DFT results

| Crystal | Symmetry | Theory | Remark | Bulk over shear modulus | Longitudinal sound speed [km/s] | Transverse sound speed [km/s] | Mean sound speed [km/s] | Debye temperature [K] | Minimum lattice thermal conductivity [W/(m K)] |
|---|---|---|---|---|---|---|---|---|---|
| cubic BaZn₁₃ | Fm3̄c | r2SCAN | metallic, and in good metals electrons carry most of the heat | 1.40 | 4.71 | 2.85 | 3.15 | 370 | 0.90 |
| tetragonal ordered SrSe₀.₅S₀.₅ | P4/mmm | r2SCAN+rVV10 | - | 1.51 | 4.79 | 2.84 | 3.15 | 306 | 0.62 |
| tetragonal LaMg₁₂ | I4/mmm | r2SCAN | metallic, and in good metals electrons carry most of the heat | 1.30 | 5.98 | 3.69 | 4.07 | 419 | 0.89 |
| tetragonal IrNb₅Ta₂ | I4/mmm | r2SCAN | metallic, and in good metals electrons carry most of the heat | 2.64 | 5.09 | 2.55 | 2.86 | 329 | 0.85 |
| Fe3Rh4Cu | R-3m | r2SCAN | metallic, and in good metals electrons carry most of the heat | 2.35 | 5.80 | 3.02 | 3.38 | 426 | 1.2 |
| rhombohedral IrPt₂Rh | R3m | r2SCAN | metallic, and in good metals electrons carry most of the heat | 2.65 | 4.78 | 2.40 | 2.69 | 327 | 0.89 |
| cubic perovskite BaS₃Zr | - | r2SCAN+rVV10 | - | 1.82 | 5.70 | 3.21 | 3.57 | 363 | 0.78 |
| monoclinic CoIr₆Pt | C2/m | r2SCAN | metallic, and in good metals electrons carry most of the heat | 1.79 | 5.30 | 3.00 | 3.33 | 412 | 1.1 |